Simulation summary

We ran r2SCAN+rVV10 with HSE06 band edges on monoclinic Ca3WO6(010) covered by cubic YRh2(100) (remark: this method failed a lab check: a barrier's change between two metals on one substrate) and found that its electron barrier height is 1.16 eV and its hole barrier height is 3.46 eV.
When cubic K2Pt(111) covered by cubic NiAl(111) is calculated with r2SCAN+rVV10 with HSE06 band edges (remark: this method failed a lab check: a barrier's change between two metals on one substrate), the electron barrier height is 0.000637 eV and the hole barrier height is 1.82 eV.
We ran r2SCAN with HSE06 band edges on a PtSi contact on Si(100), with segregated In (remark: this method failed a lab check: a barrier's change on adding atoms) and found that its electron barrier height is 0.779 eV and its hole barrier height is 0.340 eV.
When cubic CsH(100) covered by orthorhombic Ni2Si(100) is calculated with r2SCAN+rVV10 with HSE06 band edges (remark: this method failed a lab check: a barrier's change between two metals on one substrate), the electron barrier height is 1.02 eV and the hole barrier height is 2.21 eV.
When an ErSb contact on Cd2SeTe(110) is calculated with r2SCAN with HSE06 band edges (remark: this method failed a lab check: a barrier's change between two contacts on one III–V crystal; this method failed a lab check: a barrier's change between two nitrides or other such compounds on Si or Ge; 4f levels left out), the electron barrier height is -0.310 eV and the hole barrier height is 1.41 eV.
When orthorhombic AlInN2(010) [wurtzite (10-10)] covered by hexagonal LaCu2(10-11), coincidence cell 3 is calculated with r2SCAN+rVV10 with HSE06 band edges (remark: this method failed a lab check: a barrier's change between two metals on one substrate), the electron barrier height is 0.578 eV and the hole barrier height is 1.94 eV.
When β-gallia-type Al2O3(100) covered by CoAl(110) is calculated with r2SCAN+rVV10 with HSE06 band edges, the electron barrier height is 2.79 eV.
We ran r2SCAN+rVV10 with HSE06 band edges on tetragonal zirconia-type HfO2(001) covered by Mo(110) and found that its electron barrier height is 2.04 eV.